Calculated properties

- amorphous SiO2 with 4.1 OH per nm², reaction [C6H5O3P]H* + MoCl5 → [C6H5O3P]MoCl4* + HCl at a full inhibitor layer of phenylphosphonic acid (bound by PhPO3H2 + OH* → PC6H6O3* + H2O; 3.4 per nm²), less one molecule per cell,, 1.45 nm² cell, gas at 10 Pa: transition-state theory on rev-vdW-DF2//r²SCAN+rVV10 (remark: not checked against measurements; from a constrained structure, not a true saddle; one patch of a glass that a learned potential made; the products lie above the transition state; the slab has a lower form; with estimated vibrations) Ea(from adsorbed state, 400 °C) in the Arrhenius rate law 1.38 eV, log k (base 10, k in s⁻¹) for the surface reaction from the adsorbed state at 400 °C 2.8, log10 of the reaction probability at 400 °C -5.0